formula & system & theory & remark & Bader charge on the attacked Ca atom [e] & QTAIM charge of the leaving O atom [e] \\
\hline
non-crystalline CaMgSi2O6 & reaction Ca-O + H2 → Ca-H + H-O of one molecule with one Ca-O bond, at one 2.24 Å bond picked for a low transition state, with the attacked Ca bonded to 5 O, and the leaving O to 1 Si, 1 Mg and 1 Ca at angles of 99° and 107° to the bond, before the molecule comes & r2SCAN+rVV10 & a learned potential made the glass & 1.61 & -1.60 \\